| Compound | Case | Method | Ga-Al bond length of the newly formed bond in the product [Å] | Ga-H bond length of the newly formed bond in the product [Å] |
|---|---|---|---|---|
| H-covered AlN(0001) | reaction GaH(g) + H* → GaH2* (insertion in a surface bond) at a surface Al atom, H on three top atoms in four, 1.00 nm² cell | r2SCAN+rVV10 | 2.50 | 1.54 |